First-principles data

formula & space group & system & theory & remark & result \\
\hline
2H-MoS2:Nb (P63/mmc, [Nb] = 3.7×10²⁰ cm⁻³, 2% of Mo sites) & - & bulk layered crystal, periodic array of neutral dopants, at the undoped r2SCAN+rVV10 lattice, no spin-orbit coupling & LAK on r2SCAN+rVV10 geometries & not checked against measurements & number of free holes contributed by each dopant atom 1 \\
amorphous Ga2O3 & - & O atom (bonded to 3 Ga; 3.87 Å from the defect) at interstitial H (charge +1; as a hydroxyl; nearest metals Ga at 2.4 Å, Ga at 2.5 Å, Ga at 2.7 Å, Ga at 3.1 Å and Ga at 3.3 Å) & HSE06 on r2SCAN geometries & such values missed their lab check; a learned potential made the glass; includes a lasting rearrangement of the glass & C_Q(¹⁷O) 4.65 MHz \\
dissociation of an isolated MoO2ClBr molecule into MoO2Br and Cl⁻ upon capture of a free electron & - & - & r2SCAN-D4//ωB97X-D3(BJ) & not checked against measurements & thermodynamic threshold energy at 0 K 0.81 eV \\
hydroxylated anatase TiO2(001) surface bearing 4.7 terminal OH/nm², after 4.7 OH/nm² were substituted by F & - & 1.28 nm² cell & r2SCAN+rVV10 & - & vacuum potential energy step change from the unmodified surface, relative to the deep-slab potential 0.94 eV \\
TaAs & I41md & free-standing 1.72 nm thick (100) film, 10 atomic layers & PBEsol on rescaled r2SCAN geometries & - & g(E_F), electronic density of states per atom at the Fermi level 0.279 states/(eV atom) \\
LiPdIn2 & Fm-3m & averaged over orientations, single crystal with fully diffuse surfaces & RPBE + a Boltzmann size-effect model & not checked against measurements; its bulk resistivity comes from a calculation that missed its lab check & ρ_film (5 nm, 295 K) 21.6 μΩ·cm; ρ_film (10 nm, 295 K) 16.2 μΩ·cm; ρ_film (20 nm, 295 K) 13.2 μΩ·cm; ρ_film (50 nm, 295 K) 11.5 μΩ·cm \\
theta-Al2O3 & - & interstitial H atom neighboring an interstitial H atom, charge 0, Cs symmetry, local vibrational mode: the 3rd highest of 5, a rattling of H2 mixed with its rotation, which is far from harmonic & r²SCAN & - & mode kinetic energy fraction on one of the two defect H atoms 0.93 \\
O2Zr & P42/nmc & Cr incorporated on the Zr sublattice, with the pure elements as reservoirs & rev-vdW-DF2 with HSE06 band edges & not checked against measurements & energy of defect formation with the Fermi level at the gap centre 5.74 eV; favoured charge state with the Fermi energy at the middle of the band gap 0.00 e \\
Cu & Fm-3m & V replacing Cu at the coherent twin interface with (111) twin plane & r²SCAN & - & magnetic moment of V at the site nearest the fault plane 2.08 μB; magnetic moment of the vanadium atom at a site remote from the fault plane 2.00 μB \\
clean W(110) & - & Br atom (in Br4Hf; bonded to Hf, and to W of the surface; one of 2 alike) of reacted HfBr4 (split into Br2Hf (on W) and 2 × Br (on W)), coverage 0.88 per nm² & r2SCAN ΔSCF on r2SCAN+rVV10 geometries & not checked against measurements; other products may be lower & Br 3d5/2 XPS chemical shift referenced to Br bonded to Hf in the free HfBr4 molecule after addition of the adsorbate-free surface's work function -1.82 eV; Br 3d5/2 BE shift, initial-state part (adsorbate-free surface WF added, reference: Br bonded to Hf in gas-phase HfBr4) 0.57 eV; final-state contribution to the Br 3d5/2 core-level shift relative to Br bonded to Hf in gas-phase HfBr4, with the work function of the adsorbate-free surface added -2.39 eV \\
a-GaZnO (Ga:Zn = 5:1) & - & Ga atom (neighbours O at 1.83, 1.92 and 1.96 Å; H at 2.19 Å; nearest metal Ga at 2.87 Å; 1.34 Å from the defect) with the most spin in its sphere at an O vacancy holding one H (charge 0; as H on metal; the missing O was bonded to 3 Ga; nearest metals Ga at 1.3 Å, Ga at 1.7 Å, Ga at 2.8 Å, Ga at 3.3 Å and Ga at 3.5 Å) & LAK on r2SCAN geometries & a learned potential made the glass; this form is never the stable one in HSE06 & s contribution to the local spin moment in the PAW sphere 0.091 electrons; p contribution to the atom's net spin in its projector augmented-wave (PAW) sphere 0.073 electrons; atomic d spin population ρ_d within the PAW radius 0.008 electrons \\
monoclinic HfO2 & P21/c & Tc incorporated on the Hf sublattice, net spin 3 μB at charge 0 and 2 μB at charge -1 & DD-r2SCAN & the host also self-traps holes; such values missed their lab check & FWHM at 0 K of the luminescence from hole capture by a centre of charge -1 0.54 eV \\